{"formula": "*MoO(NH2)Cl → *MoO(HCl)(NH) on β-Mo2N(001) (Mo/N termination)", "xc": "harmonic transition-state theory on r²SCAN+rVV10//rev-vdW-DF2", "remark": "the same calculation in rev-vdW-DF2 missed its lab check on barriers", "lg(k_fwd/s⁻¹) at 200 °C": -18.6, "lg(k_fwd/s⁻¹) at 300 °C": -12.8, "lg(k_fwd/s⁻¹) at 400 °C": -8.8, "log10 of the reverse rate constant in s⁻¹ at 300 °C": 2.6}
{"formula": "the gas-phase reaction [AlH2(NH2)]2 → 2 AlH2(NH2)", "xc": "a collision-limit estimate on CCSD(T)//PBE0-D3(BJ)", "remark": "not checked against measurements", "log10 of the upper limit to the high-pressure-limit rate constant (s⁻¹) at 200 °C": -6.7, "log10 of the upper limit to the high-pressure-limit rate constant (s⁻¹) at 300 °C": -2.2, "log10 of the upper limit to the high-pressure-limit rate constant (s⁻¹) at 400 °C": 1.0}